Calculated properties

Within r2SCAN, NiRhP in P4/nmm, #129 is found to have a mean force-constant self-term for Ni of 196 N/m, a mean force-constant self-term for Rh of 164 N/m and a mean force-constant self-term for P of 207 N/m.